Formula & Symmetry & Case & Functional & Computed widest gap near the Fermi level [eV] & Computed gap between filled and empty levels [eV] \\
\hline
orthorhombic Hf3O8Zr & Pmmm, #47 & neutral Vac(O) defect (site 1 of 4), periodic cell with 24 atoms & PBEsol & 2.336 & 0.507 \\